DFT results

| formula | symmetry | case | functional | mean atomic volume [Å³/atom] |
|---|---|---|---|---|
| Ir2NiCuAl8 | C222 | - | MACE-MPA-0 (machine-learned potential) | 15.2 |
| orthorhombic Co3Ge2Pd2Si3 | Cmmm, orthorhombic | under an applied pressure of 2 GPa | PET-OMat-S (machine-learned potential) | 13.5 |